Task: estimate the DFT (r2SCAN) result for LaMgPd2Si2 (space group P-3m1).
Answer: Si 3p electron count per atom (filled states) 3.1 and occupied Si 3p band centre relative to EF -2.92 eV